Computed values

Crystal	Space group	System	Theory	Remark	Initial-state shift in Ga 2p core-electron binding energy (ΔCEBE) from its perfect-crystal value, for a single atom 1.9 Å from the defect center [eV]	Initial-state shift in In 3d core-electron binding energy (ΔCEBE) from its perfect-crystal value, for a single atom 2.2 Å from the defect center [eV]	Mean initial-state In 3d binding energy shift of 2 atoms at 3.0 Å from the defect centre, relative to the pristine crystal [eV]	Mean initial-state Zn 2p binding energy shift of 2 atoms at 3.1 Å from the defect centre, relative to the pristine crystal [eV]
InGaZnO4	P2/m	O self-interstitial, q = 0 defect on the O lattice site whose nearest neighbours are 1 Ga (1.94 Å) and 3 In (2.21–2.23 Å), Ga/Zn row-ordered structure	r²SCAN	such values missed their lab check, which had only other elements	-0.08	-0.04	-0.06	0.01